DFT results

At the rev-vdW-DF2//r²SCAN+rVV10 level, MoO2Cl2 adsorbed on a full inhibitor layer of butylamine (bound by BuNH2 → C4H11N*; 1.7 per nm²) on amorphous Si3N4 with 4.3 NH2 and 4.3 NH per nm² (1.16 nm² cell) (remark: not checked against measurements; one patch of a glass that a learned potential made; the slab has a lower form) shows an adsorption energy for molecular (undissociated) adsorption, negative if favourable of -1.63 eV. At the HSE06 hybrid DFT level, an O vacancy holding one H (charge 0; as H on metal; the missing O was bonded to 3 In and 1 Ga; nearest metals In at 2.2 Å, Ga at 2.5 Å, In at 2.7 Å, In at 2.9 Å and Zn at 3.4 Å) in amorphous oxide with a metal composition of In:Ga:Zn = 5:1:6 (remark: not checked against measurements; a learned potential made the glass; it may ionize in a larger cell) shows an energy with respect to the mean of the two adjacent charge states (positive means this state is never stable) of 1.29 eV. According to transition-state theory on rev-vdW-DF2//r²SCAN+rVV10, the reaction HfCl4 → HfCl3* + Cl* at a full inhibitor layer of 1,2,4-triazole (bound by triazole → C2H3N3*; 3.8 per nm²) on bare Ru(0001) slab (1.57 nm² slab cell, gas phase at 10 Pa) (remark: not checked against measurements; an unconfirmed saddle; the inhibitors move aside, over an unknown barrier; with estimated vibrations) has an Arrhenius activation energy at 250 °C, relative to the adsorbed state of 0.85 eV, a log k (base 10, k in s⁻¹) for the surface reaction from the adsorbed state at 250 °C of 4.9, a common logarithm of the rate coefficient for the reverse process (per second) at 250 °C of 7.8 and a log10 of the site-normalized forward reaction rate in s⁻¹ at 250 °C, treating the reaction as irreversible of 4.1. According to transition-state theory on rev-vdW-DF2//r²SCAN+rVV10, the reaction Mo(C6H6)2 → Mo(C6H6)* + C6H6* on bare W(110) slab (1.13 nm² slab cell, gas phase at 10 Pa) (remark: this method missed its lab check on sticking probabilities; a higher saddle may lie on the way; crowded by its periodic images; the adsorbed molecule has a nearly broken bond; with estimated vibrations) has a log k (base 10, k in s⁻¹) for the surface reaction from the adsorbed state at 250 °C of 0.1. At the r²SCAN ΔSCF on r²SCAN+rVV10 geometries level, a surface Al atom (bonded to 6 Ru and Al, and to 2 F of the adsorbate; 0.2 Å above the adsorbate-free surface's top heavy atom) beside reacted WF6 (split into F4W (on Al and Ru) and 2 × F (on Al and Ru)) on clean (110)-oriented RuAl surface (adsorbed at an areal density of 1.00/nm²) (remark: its lab check passed, but had no case like this; other products may be lower) shows an Al 2p3/2 BE shift from the substrate signal of 1.37 eV, an Al 2p3/2 XPS shift due to initial-state effects, measured from the substrate's own peak of 1.20 eV and an Al 2p3/2 final-state shift vs. the substrate line of 0.17 eV. At the HSE06 on r²SCAN+rVV10 geometries level, layered hexagonal phase of GaN with an yttrium cation fraction of 8.33%, constrained to stay flat (Ga44Y4N48 SQS supercell, one configuration, coherent with wurtzite (0001) at -3% biaxial strain) (remark: not checked against measurements) shows a highest occupied level with respect to that of the wurtzite film, using the anions for alignment of -0.08 eV and a CBM relative to the wurtzite film's CBM (anion-aligned) of -0.57 eV. At the HSE06 hybrid DFT level, the Al–F complex (Al_Hf–F_O) in monoclinic hafnia [P2_1/c] (charge +1, spin 1/2, on the O site with 3 Hf at a mean 2.08 Å, about C1 symmetry, nucleus: Hf with 7 O at 2.02 to 2.28 Å, 2.12 Å from the atom with the most spin) (remark: a lower, rearranged state exists; the isotropic part lacks core polarization) shows a ¹⁷⁷Hf principal hyperfine coupling constant (smallest in magnitude) of -21.0 MHz, a ¹⁷⁷Hf HFC principal value A_ii (second largest in magnitude) of -22.1 MHz and a ¹⁷⁷Hf HFC principal value A_ii (greatest in magnitude) of -24.0 MHz. At the HSE06 hybrid DFT level, BaSn5 [P6/mmm] (DFT-r2SCAN optimised crystal structure) shows a ρ₀λ product along a (constant mean free path approximation) of 9.90 ×10⁻¹⁶ Ω m², a (ρ₀λ)_c, constant mean free path of 34.0 ×10⁻¹⁶ Ω m² and a ratio λ/⟨σ⟩ of mean free path to direction-averaged conductivity (constant λ) of 13.0 ×10⁻¹⁶ Ω m².